DFT results

Formula & System & Functional & Remark & Shortest Si–Ru bond length between adsorbate and surface [Å] & Shortest bond between an Si atom of the adsorbate and an Si atom of the surface [Å] & Shortest H–Ru bond length between adsorbate and surface [Å] & Longest intra-adsorbate C-H bond length [Å] & C–Si bond length in the adsorbate [Å] & Longest intra-adsorbate Si-H bond length [Å] \\
\hline
SiH3CH3 adsorbed on Ru/Si-terminated CsCl-type RuSi(110) precovered with 2.1 tmm per nm² & 0.97 nm² cell, tmm: trimethylenemethane & rev-vdW-DF2 & it may split as it lands & 2.43 & 2.86 & 1.67 & 1.10 & 1.89 & 1.86 \\